formula  space group  system  theory  remark  result
InGaZnO4  P2/m  P on O's site, Ga and Zn ordered in rows, charge 0, spin 1/2, on the O site with 2 Ga and 2 Zn at a mean 2.03 Å, about Cs symmetry, nucleus: O with 1 Ga at 1.84 Å and 2 Zn at 1.95 to 1.98 Å, 2.87 Å from the atom with the most spin, mean of 2 alike  r2SCAN on HSE06 geometries  this charge is never the stable one  electric quadrupole interaction constant eQV_zz/h of O-17 4.66 MHz; integrated spin magnetization in the atom's Voronoi volume 0.079 electrons
rutile TiO<sub>2</sub>  -  F replacing O, charge 0, spin 1/2, about Cs symmetry, nucleus: O with 3 Ti at 1.90 to 2.04 Å, 2.04 Å from the atom with the most spin  DD-PBE0 on HSE06 geometries  the sign means little, as η is near 1  electric quadrupole interaction constant eQV_zz/h of O-17 1.33 MHz
low quartz (SiO<sub>2</sub>)  -  defect pair of As replacing Si and As replacing Si, charge +1, spin 1/2, about C1 symmetry, nucleus: O with 1 Si at 1.65 Å and 1 As at 1.78 Å, 1.78 Å from the atom with the most spin  r2SCAN on HSE06 geometries  this charge is never the stable one  electric quadrupole interaction constant eQV_zz/h of O-17 -6.25 MHz; integrated spin magnetization in the atom's Voronoi volume 0.225 electrons
α-Al<sub>2</sub>O<sub>3</sub>  -  defect pair of an Al monovacancy and Cl replacing O, charge +1, spin 1/2, about C1 symmetry, nucleus: O with 4 Al at 1.87 to 2.00 Å, 2.33 Å from the atom with the most spin  r2SCAN on HSE06 geometries  the ground state is unsure  electric quadrupole interaction constant eQV_zz/h of O-17 2.19 MHz; integrated spin magnetization in the atom's Voronoi volume 0.067 electrons
baddeleyite-type HfO<sub>2</sub>  -  defect pair of F replacing O and C replacing O, charge 0, spin 1/2, on the O site with 4 Hf at a mean 2.20 Å and the O site with 3 Hf at a mean 2.08 Å, about C1 symmetry, nucleus: O with 4 Hf at 2.13 to 2.27 Å, 2.75 Å from the atom with the most spin  PBEsol on HSE06 geometries  this charge is never the stable one; the sign means little, as η is near 1  electric quadrupole interaction constant eQV_zz/h of O-17 -0.60 MHz
monoclinic Ga<sub>2</sub>O<sub>3</sub>  -  Ni replacing Ga, charge -1, spin 1, on the Ga site with 6 O at a mean 2.00 Å, about Cs symmetry, nucleus: O with 2 Ga at 1.80 to 1.90 Å and 1 Ni at 2.03 Å, 2.03 Å from the atom with the most spin, mean of 2 alike  r2SCAN on HSE06 geometries  -  electric quadrupole interaction constant eQV_zz/h of O-17 4.54 MHz; integrated spin magnetization in the atom's Voronoi volume 0.051 electrons
HfSiO4  I41/amd  vacancy of O next to a vacancy of O, charge -3, spin 1/2, about C1 symmetry, nucleus: O with 1 Si at 1.62 Å and 2 Hf at 2.17 to 2.36 Å, 3.7 Å from the atom with the most spin  DD-PBE0 on HSE06 geometries  the sign means little, as η is near 1  electric quadrupole interaction constant eQV_zz/h of O-17 2.75 MHz
wurtzite ZnO  -  C replacing O, charge 0, spin 1, about C1 symmetry, nucleus: O with 4 Zn at 1.98 to 2.01 Å, 3.15 Å from the atom with the most spin  DD-PBE0 on HSE06 geometries  the sign means little, as η is near 1  electric quadrupole interaction constant eQV_zz/h of O-17 -0.27 MHz
ordered Hf<sub>0.5</sub>Zr<sub>0.5</sub>O<sub>2</sub>  Pc  defect pair of an O monovacancy and a Hf monovacancy, polar orthorhombic phase, Hf and Zr in alternate (001) planes, charge -3, spin 1/2, on the O site with 2 Hf and 1 Zr at a mean 2.11 Å, about C1 symmetry, nucleus: O with 2 Hf at 2.05 to 2.25 Å and 2 Zr at 2.15 to 2.27 Å, 5.44 Å from the atom with the most spin  r2SCAN on HSE06 geometries  -  electric quadrupole interaction constant eQV_zz/h of O-17 -1.10 MHz; integrated spin magnetization in the atom's Voronoi volume 0.011 electrons
monoclinic ZrO2  P21/c  As on Zr's site, charge -2, spin 1/2, about C1 symmetry, nucleus: O with 2 Zr at 1.97 to 1.98 Å, 2.61 Å from the atom with the most spin  r2SCAN on HSE06 geometries  this charge is never the stable one  electric quadrupole interaction constant eQV_zz/h of O-17 0.88 MHz; integrated spin magnetization in the atom's Voronoi volume 0.038 electrons